{"compound": "CuCo₃", "space_group": "Cmmm, orthorhombic", "method": "PBE", "DOS within ~0.2 eV of E_F [states/eV per atom]": 1.186, "average band velocity magnitude at E_F [10⁵ m/s]": 2.608, "spin polarization around the Fermi energy [%]": -72.93, "largest local spin magnetic moment μ_spin [μB]": 1.668}
{"compound": "rhombohedral BaTiO3", "space_group": "R3m", "system": "-1.5% biaxial strain in the (0001) plane", "method": "PBEsol", "strain energy [meV per atom]": 6.585, "mean in-plane stress σ_∥ (positive = tensile) [GPa]": -5.357}
{"compound": "HfTi₃Si₄", "space_group": "Pm, monoclinic", "system": "ordering with Pm symmetry, 40% of pairs unlike", "method": "r2SCAN+rVV10", "calculated bandgap [eV]": 0.00}
{"compound": "YAgTe₂", "space_group": "P-42₁m, tetragonal", "method": "PBE", "enthalpy of formation [eV per atom]": -0.93}
{"compound": "BiFe2SbO6", "space_group": "Cm", "method": "PET-OMat-S (machine-learned potential)", "average volume per atom [A^3/atom]": 14.4}
{"compound": "LaCo₄Ni₃O₁₂", "space_group": "Im-3, cubic", "method": "PBE+U", "average volume per atom [A^3/atom]": 9.8}
{"compound": "CuGaW₂O₈", "space_group": "C2/c, monoclinic", "system": "-1% equibiaxial strain in (100)", "method": "PET-MAD-S 1.6 (machine-learned potential)", "strain energy [meV per atom]": 1.630, "mean in-plane stress σ_∥ (positive = tensile) [GPa]": -2.458}
{"compound": "cadmium dichloride (CdCl₂)", "space_group": "R-3m, rhombohedral", "method": "PBE+D3(BJ)", "lattice constant a [Å]": 3.858, "lattice constant c [Å]": 17.46, "density [g cm⁻³]": 4.057, "⟨d_NN⟩ [Å]": 2.655, "minimum nearest-neighbour distance for Cd [Å]": 2.655, "experiment": "a = 3.85, c = 17.46 Å (CdCl2 type), density = 4.047 g/cm³ (C19)"}
{"compound": "lithium indium ditelluride (LiInTe₂)", "space_group": "I4/mcm, tetragonal", "method": "PBE", "frequency of the lowest Γ-point optical mode (negative values denote imaginary frequencies) [cm⁻¹]": -130.7}
{"compound": "NiSi", "space_group": "P63/mmc", "method": "LAK", "DOS within ~0.2 eV of E_F [states/eV per atom]": 0.418, "average band velocity magnitude at E_F [10⁵ m/s]": 7.743}
{"compound": "BAl3Sb4", "space_group": "Pmm2", "method": "r2SCAN", "density [g cm⁻³]": 4.484, "⟨d_NN⟩ [Å]": 2.546, "lattice constant a [Å]": 4.185, "length of lattice vector b [Å]": 5.313, "lattice constant c [Å]": 9.639, "average nearest-neighbor distance at the 5-coordinate B site [Å]": 2.484}
{"compound": "Pb2SSe", "space_group": "C2/m", "method": "MACE-MPA-0 (machine-learned potential)", "remark": "without LO-TO splitting", "maximum zone-center phonon frequency (no LO-TO splitting) [cm⁻¹]": 191}